DFT results

## oxygen on Mo(110), after 1000 L of O2 at 250 K
kinetic Monte Carlo on BEEF-vdW (Quantum ESPRESSO) results
oxygen surface coverage: 1 ML

## O$_{ads}$ on Ir(111) (O$_{2}$ dose 30 L, dosing temperature 200 K)
kinetic Monte Carlo on the mean of r²SCAN and BEEF-vdW results
oxygen surface coverage: 0.52 ML